Simulation summary

ionization of [Ta(C6H4O2)(OH)3(H2O)] in water to its conjugate base [TaO(C6H4O2)(OH)2(H2O)]⁻ and H⁺, ligand, in any protonation state: catecholate
functional: r2SCAN-D4/SMD//B3LYP-D4 with no outer waters and a literature proton hydration energy
remark: the same calculation in ωB97M-V/SMD missed its lab check; the method's mean absolute error on like measurements is 4.0 log units
dissociation constant (pKa, 25 °C): 5.7

monoclinic hafnium(IV) oxide, hydrogen in an interstitial position neighboring fluorine in an interstitial position (H_i–F_i), overall spin moment 1 μB when the defect charge is -1, 0 μB when it is -2, metastable arrangement when it is -1
functional: HSE06
remark: one charge is never the lowest (negative U); the pair isn't bound at some charges; the host also self-traps holes; such values missed their lab check
full width at half maximum of the emission band at 0 K for hole capture at charge -2: 0.55 eV

reaction chain-C6* → CCCCC* + C* on Co/Si-terminated CoSi(100), chain-C6: a chain of bare carbon atoms
functional: optB88-vdW//rev-vdW-DF2
remark: the same calculation in rev-vdW-DF2 missed its lab check; the barrier may be far too high, as the path may not begin at the reactant's lowest pose
forward activation barrier from the adsorbed reactant: 1.72 eV

amorphous SiO2 with 4.1 OH/nm², 1,2-ethanedithiol adsorbed, 1.45 nm² periodic slab model
functional: optB88-vdW//r2SCAN+rVV10
remark: not checked against measurements; one patch of a glass that a learned potential made; the slab has a lower form
non-dissociative adsorption energy (negative if bound): -1.08 eV

bixbyite diindium trioxide, indium vacancy defect neighboring oxygen-site nitrogen (Vac_In–N_O), charge +2, on the In site with 6 O at 2.13 to 2.23 Å, atom: In with 5 O at 2.07 to 2.17 Å, 2.3 Å from the defect
functional: r2SCAN ΔSCF
remark: such values missed their lab check, which had only other elements
ΔEB(In 3d) relative to the same site in the perfect lattice: 1.11 eV
ΔEB(In 3d) relative to the perfect-crystal In site average: 1.12 eV
initial-state contribution to the In 3d core-level shift relative to the same site in the perfect crystal: 1.16 eV
final-state relaxation contribution to the In 3d BE shift from the perfect-lattice value at the same site: -0.05 eV

the gas-phase reaction Zr(NH2)2(NMe2)2 → Zr(NH2)(NMe2)2 + NH2
functional: CCSD(T)//PBE0-D3(BJ)
remark: not checked against measurements
ΔH_diss(298 K) of the bond: 410.1 kJ mol⁻¹

gas-phase reaction GaCl2(OtBu) → GaCl2(OH) + Me2C=CH2
functional: CCSD(T)//PBE0-D3(BJ)
remark: not checked against measurements
reaction enthalpy change, ΔH_rxn (298 K): 61.2 kJ mol⁻¹

bare Ru(0001) slab, surface Ru atom (bonded to 9 Ru, and to 2 C and N of the adsorbate; 0.1 Å below the adsorbate-free surface's top heavy atom) beside intact adsorbed benzotriazole, at a coverage of 0.99/nm²
functional: r2SCAN on r2SCAN+rVV10 geometries
ground-state QTAIM charge of Ru: 0.10 e
final-state Bader charge of Ru, including the core-hole charge: -0.20 e

glassy InGaZnO4, 12 non-hydroxyl O atoms (those within 4 Å of the defect) at interstitial H (charge -1; as a hydroxyl; nearest metals Zn at 2.4 Å, Zn at 2.5 Å, Ga at 2.5 Å, Ga at 2.5 Å and In at 2.8 Å)
functional: r²SCAN
remark: not checked against measurements; a learned potential made the glass; metals trap two of the electrons, and in HSE06 such forms are almost never as stable as charge +1; without the cell's charged background, about 0.2 eV higher per unit of positive charge
mean O 1s ΔBE (initial state, same atoms, defective minus defect-free): -0.06 eV

Sc/Si-terminated ScSi(010) surface with a layer of adsorbed NO (lattice parameters c < a < b), periodic surface cell of 1.16 square nanometres
functional: rev-vdW-DF2
remark: the surface itself rearranges; at best metastable in rev-vdW-DF2; the program warned about an electronic state
Φ at 6.9 adsorbates per nm²: 3.74 eV
mean Bader charge per adsorbate at 6.9 per nm²: -2.08 e

isolated Ni adatom on 2 ML of pseudomorphic Ni on Co(0001)
functional: r2SCAN+rVV10
remark: this method missed its lab check on metal adatoms; the added element's arrangement is assumed
adsorption energy relative to the free atom (negative = bound): -3.632 eV

COH* → CO* + H* on Mo(321)
functional: harmonic transition-state theory on RPBE//rev-vdW-DF2
log10 of the forward rate constant in s⁻¹ at 200 °C: 9.4
log10 of the forward rate constant in s⁻¹ at 300 °C: 10.0
log10 of the forward rate constant in s⁻¹ at 400 °C: 10.5
log10 of the site-normalized backward rate constant in s⁻¹ at unit coverages, 300 °C: -2.4